Simulation summary

Within DFT (PBEsol), TiGe (Cmcm, no. 63) is found to have an electronic density of states near the Fermi level (within about 0.2 eV) of 0.468 states/eV per atom and an average v_F of 2.810 10⁵ m/s.
Within BLYP, MoPtCu (P-6m2, no. 187) is found to have an electronic density of states near the Fermi level (within about 0.2 eV) of 0.500 states/eV per atom and an average v_F of 4.388 10⁵ m/s.
Ti2RhPtGa2 (P-6m2) (+2.4% biaxial strain in the (0001) plane, other dimensions held) was studied in r2SCAN meta-GGA, where its electronic density of states near the Fermi level (within about 0.2 eV) equals 0.557 states/eV per atom, its strain energy equals 23.17 meV per atom and its average in-plane stress (tensile positive) equals 9.732 GPa.
Within r2SCAN meta-GGA, Zr3TiO (Pm-3m) is found to have an electronic density of states near the Fermi level (within about 0.2 eV) of 0.816 states/eV per atom, a direction-averaged Drude plasma frequency of 4.312 eV and a bulk resistivity × MFP, directional mean of 10.85 10⁻¹⁶ Ω m².
Within r2SCAN+rVV10, Ra2YMoO6 (Fm-3m, no. 225) (+0.75% biaxial strain in the (001) plane) is found to have an electronic density of states near the Fermi level (within about 0.2 eV) of 0.390 states/eV per atom, a strain energy of 1.705 meV per atom and an average in-plane stress (tensile positive) of 2.339 GPa.
TaMoAu2 (Cmmm, no. 65) (on the lattice of TaMoIr2) was studied in DFT (PBEsol), where its electronic density of states near the Fermi level (within about 0.2 eV) equals 0.912 states/eV per atom, its average v_F equals 3.706 10⁵ m/s, its direction-averaged Drude plasma frequency equals 5.724 eV and its bulk resistivity × MFP, directional mean equals 7.441 10⁻¹⁶ Ω m².
InAl3P3Bi (P3m1, no. 156) (at 1.5 GPa) was studied in DFT-LDA, where its electronic density of states near the Fermi level (within about 0.2 eV) equals 0.112 states/eV per atom.
Within r2SCAN+SOC, SnGe7 (I-42m, no. 121) is found to have an electronic density of states near the Fermi level (within about 0.2 eV) of 0.011 states/eV per atom.
Within HSE06 hybrid DFT, MgNb2Ni3 (P4/mmm, no. 123) is found to have an electronic density of states near the Fermi level (within about 0.2 eV) of 0.459 states/eV per atom.
manganese disilicide (P6422, no. 181) was studied in optPBE-vdW, where its electronic density of states near the Fermi level (within about 0.2 eV) equals 0.384 states/eV per atom, its degree of spin polarisation around E_F equals 92.89 %, its modulus of rigidity (Hill average) equals 94.62 GPa, its modulus of elasticity (Hill average) equals 241.1 GPa, its C11 equals 327.2 GPa and its C12 equals 73.70 GPa.
Within WC, RuRh2Pt (I-4m2) (+1.5% uniaxial strain along [001], other dimensions held) is found to have an electronic density of states near the Fermi level (within about 0.2 eV) of 1.220 states/eV per atom, an average v_F of 4.386 10⁵ m/s, a strain energy of 4.225 meV per atom and a uniaxial normal stress (compression negative) of 6.759 GPa.
Within r2SCAN meta-GGA, MgLaNi2Ge2 (P-3m1) (on the lattice of MgLaNi2Si2) is found to have an electronic density of states near the Fermi level (within about 0.2 eV) of 0.599 states/eV per atom, a direction-averaged Drude plasma frequency of 4.604 eV, a ħω_p,ab of 4.976 eV, a c-axis Drude plasma frequency of 3.751 eV, a bulk resistivity × MFP, directional mean of 11.71 10⁻¹⁶ Ω m² and a resistivity–mean free path product in the basal plane of 9.987 10⁻¹⁶ Ω m².
titanium(II) oxide (P-62m, no. 189) (+4.5% biaxial strain in the (0001) plane, other dimensions held) was studied in DFT (PBEsol), where its electronic density of states near the Fermi level (within about 0.2 eV) equals 0.166 states/eV per atom, its strain energy equals 64.16 meV per atom and its average in-plane stress (tensile positive) equals 20.65 GPa.
Within rVV10, Hf2Ru6B (Fm-3m, no. 225) (on the lattice of Nb2Ru6B) is found to have an electronic density of states near the Fermi level (within about 0.2 eV) of 1.221 states/eV per atom.
Within DFT (PBEsol), YSc2Al6 (P6/mmm, no. 191) is found to have an electronic density of states near the Fermi level (within about 0.2 eV) of 0.396 states/eV per atom, a modulus of rigidity (Hill average) of 67.88 GPa, a modulus of elasticity (Hill average) of 160.5 GPa, a C11 of 189.3 GPa, a C12 of 50.11 GPa and a C13 of 43.59 GPa.
Within mBEEF, Ga3NPSb (P3m1, no. 156) (at 8 GPa) (remark: doubtful) is found to have an electronic density of states near the Fermi level (within about 0.2 eV) of 0.145 states/eV per atom.